DFT results

formula, symmetry, system, method, remark, highest phonon wavenumber at q = 0 (without LO–TO splitting) [cm-1]
Ga2Al4PNAs4, Cm, +3% shear strain between [001] and [010], PET-MAD-S 1.6 (machine-learned potential), without LO-TO splitting, 594